DFT results

Task: estimate the r2SCAN meta-GGA result for orthorhombic Pa2VO6 (#58).
Answer: nearest neighbours (V–O) 2.07 Å and nearest neighbours (Pa–O) 2.17 Å

Task: estimate the r2SCAN meta-GGA result for Sr2Au7Ga12 (P-3).
Answer: nearest neighbours (Au–Ga) 2.60 Å and nearest neighbours (Sr–Au) 3.32 Å

Q: What does r2SCAN meta-GGA give for tetragonal TiMnPd2 (#139)?
A: The nearest neighbours (Mn–Pd) is 2.74 Å and the nearest neighbours (Ti–Pd) is 2.74 Å.

Task: estimate the r2SCAN meta-GGA result for monoclinic Li4PdSbO6 (#5).
Answer: nearest neighbours (Sb–O) 1.97 Å, nearest neighbours (Pd–O) 2.01 Å and nearest neighbours (Li–O) 2.07 Å

Q: What does r2SCAN meta-GGA give for tetragonal Sc4MgCo3 (#123)?
A: The nearest neighbours (Sc–Co) is 2.67 Å and the nearest neighbours (Mg–Mg) is 3.16 Å.

Q: What does r2SCAN meta-GGA give for monoclinic Ba2V4Te3O18 (#15)?
A: The nearest neighbours (V–O) is 1.64 Å, the nearest neighbours (Te–O) is 1.88 Å and the nearest neighbours (Ba–O) is 2.69 Å.

Q: What does r²SCAN+rVV10 give for tetragonal Ba2HfTe2S2 (#139)?
A: The nearest neighbours (Hf–S) is 2.50 Å, the nearest neighbours (Hf–Te) is 2.91 Å and the nearest neighbours (Ba–S) is 3.38 Å.

Task: estimate the r2SCAN meta-GGA result for trigonal Pa(SO4)2I (#164).
Answer: nearest neighbours (S–O) 1.42 Å, nearest neighbours (Pa–O) 2.25 Å and nearest neighbours (Pa–I) 3.18 Å

Task: estimate the r²SCAN+rVV10 result for SrMnZnP (P4/nmm).
Answer: nearest neighbours (Mn–P) 2.42 Å, nearest neighbours (Zn–Zn) 2.75 Å and nearest neighbours (Sr–P) 3.15 Å

Task: estimate the r²SCAN+rVV10 result for monoclinic Na2Pb3Cl8 (#12).
Answer: nearest neighbours (Na–Cl) 2.73 Å and nearest neighbours (Pb–Cl) 2.80 Å

Task: estimate the r2SCAN meta-GGA result for rhombohedral Li2AcPuO6 (#148).
Answer: nearest neighbours (Li–O) 1.96 Å, nearest neighbours (Pu–O) 2.00 Å and nearest neighbours (Ac–O) 2.51 Å

Q: What does r²SCAN+rVV10 give for monoclinic Cs3Sr2UTe6 (#12)?
A: The nearest neighbours (U–Te) is 3.02 Å, the nearest neighbours (Sr–Te) is 3.32 Å and the nearest neighbours (Cs–Te) is 3.75 Å.

Q: What does r²SCAN+U give for monoclinic KCe2Cl6 (#15)?
A: The nearest neighbours (Ce–Cl) is 2.89 Å and the nearest neighbours (K–Cl) is 3.16 Å.

Task: estimate the r2SCAN meta-GGA result for monoclinic La4Ir2Sn3Ge2 (#12).
Answer: nearest neighbours (Ir–Ge) 2.56 Å, nearest neighbours (Ir–Sn) 2.68 Å and nearest neighbours (La–Ge) 3.12 Å

Q: What does r²SCAN+rVV10 give for monoclinic Na3Sr2PaTe6 (#12)?
A: The nearest neighbours (Pa–Te) is 3.01 Å, the nearest neighbours (Na–Te) is 3.18 Å and the nearest neighbours (Sr–Te) is 3.28 Å.

Task: estimate the r2SCAN meta-GGA result for orthorhombic Y4PdGe8 (#25).
Answer: nearest neighbours (Pd–Ge) 2.43 Å, nearest neighbours (Ge–Ge) 2.51 Å and nearest neighbours (Y–Ge) 2.97 Å

Task: estimate the r2SCAN meta-GGA result for La4CO3 (Cmmm).
Answer: nearest neighbours (La–C) 2.60 Å and nearest neighbours (La–O) 2.62 Å

Task: estimate the r²SCAN+rVV10 result for triclinic C6H11N2O4P (#2).
Answer: nearest neighbours (H–O) 1.01 Å, nearest neighbours (H–N) 1.02 Å, nearest neighbours (C–H) 1.08 Å, nearest neighbours (C–C) 1.39 Å and nearest neighbours (P–O) 1.51 Å

Task: estimate the r²SCAN+rVV10 result for Hg2Cl5 (C2/c).
Answer: nearest neighbours (Cl–Cl) 2.23 Å and nearest neighbours (Hg–Cl) 2.31 Å

Q: What does r2SCAN meta-GGA give for Pd6CuSn (P4/mmm)?
A: The nearest neighbours (Pd–Cu) is 2.71 Å, the nearest neighbours (Pd–Pd) is 2.71 Å and the nearest neighbours (Pd–Sn) is 2.79 Å.

Q: What does r2SCAN meta-GGA give for BaSr8Ca2 (C2/m)?
A: The nearest neighbours (Sr–Ca) is 3.86 Å, the nearest neighbours (Sr–Sr) is 3.91 Å and the nearest neighbours (Ba–Sr) is 4.28 Å.

Task: estimate the r²SCAN+rVV10 result for C14H22CoN4O10 (P-1).
Answer: nearest neighbours (H–O) 0.98 Å, nearest neighbours (H–C) 1.08 Å, nearest neighbours (N–O) 1.25 Å, nearest neighbours (N–C) 1.34 Å and nearest neighbours (Co–O) 2.07 Å

Q: What does r²SCAN+rVV10 give for FrLiZnPo2 (I-4m2)?
A: The nearest neighbours (Li–Po) is 2.82 Å, the nearest neighbours (Zn–Po) is 2.82 Å and the nearest neighbours (Fr–Po) is 4.02 Å.

Q: What does r²SCAN+rVV10 give for Am2I5 (P21/m)?
A: The nearest neighbours (Am–I) is 3.12 Å.

Q: What does r2SCAN meta-GGA give for orthorhombic NiAuSn (#62)?
A: The nearest neighbours (Ni–Sn) is 2.59 Å and the nearest neighbours (Ni–Au) is 2.62 Å.

Task: estimate the r²SCAN+rVV10 result for orthorhombic Cd3MnTe4 (#25).
Answer: nearest neighbours (Mn–Te) 2.72 Å and nearest neighbours (Cd–Te) 2.82 Å

Q: What does r2SCAN meta-GGA give for triclinic AgMg(CO3)2 (#2)?
A: The nearest neighbours (C–O) is 1.26 Å, the nearest neighbours (Mg–O) is 2.03 Å and the nearest neighbours (Ag–O) is 2.20 Å.

Q: What does r2SCAN meta-GGA give for cubic Li2PdPb (#216)?
A: The nearest neighbours (Li–Li) is 2.80 Å, the nearest neighbours (Li–Pd) is 2.80 Å and the nearest neighbours (Pd–Pb) is 2.80 Å.

Q: What does r²SCAN+rVV10 give for orthorhombic TlCeHgTe3 (#63)?
A: The nearest neighbours (Hg–Te) is 2.81 Å, the nearest neighbours (Ce–Te) is 3.21 Å and the nearest neighbours (Tl–Te) is 3.48 Å.

Task: estimate the r²SCAN+rVV10 result for triclinic C14H12Br2CdN4S2 (#2).
Answer: nearest neighbours (N–H) 1.03 Å, nearest neighbours (C–H) 1.08 Å, nearest neighbours (C–N) 1.17 Å, nearest neighbours (C–C) 1.35 Å, nearest neighbours (C–S) 1.62 Å and nearest neighbours (Cd–N) 2.26 Å

Q: What does r²SCAN+U give for rhombohedral CsCr(CO3)2 (#148)?
A: The nearest neighbours (C–O) is 1.28 Å, the nearest neighbours (Cr–O) is 1.99 Å and the nearest neighbours (Cs–O) is 3.03 Å.

Q: What does r²SCAN+rVV10 give for tetragonal FrRbAu4P2 (#119)?
A: The nearest neighbours (Au–P) is 2.32 Å, the nearest neighbours (Rb–Au) is 3.79 Å and the nearest neighbours (Fr–Au) is 3.82 Å.